compound, case, functional, remark, nuclear quadrupole coupling constant C_Q of ¹⁷O [MHz]
amorphous InGaZnO4 of low density (4.75 g/cm³), "O atom (bonded to 2 In and 2 Zn; 2.64 Å from the defect) at an O vacancy holding two H (charge 0; as two H on metals; the missing O was bonded to 1 In and 3 Zn; nearest metals Zn at 1.9 Å, In at 2.0 Å, Zn at 2.1 Å, Zn at 2.9 Å and Zn at 3.1 Å)", LAK on r2SCAN geometries, "such values missed their lab check; a learned potential made the glass; the sign means little, as η is near 1", 2.16